Calculated properties

| formula | space group | method | result |
|---|---|---|---|
| tetragonal Cr8Hf2TaW | P-4m2 | r2SCAN | density of states within about 0.4 eV of the Fermi level 0.793 states/eV per atom; shear modulus (Hill average) 86.73 GPa; Young's modulus (Hill average) 232.2 GPa; elastic constant C11 360.2 GPa; elastic constant C12 167.6 GPa; elastic constant C13 190.9 GPa |
| monoclinic CaLi2S6Y3 | C2/m | r2SCAN | density of states within about 0.4 eV of the Fermi level 0.227 states/eV per atom; shear modulus (Hill average) 40.10 GPa; Young's modulus (Hill average) 98.52 GPa; Poisson's ratio (Hill average) 0.228; longitudinal speed of sound in a polycrystal 5.809 km/s; transverse speed of sound in a polycrystal 3.447 km/s |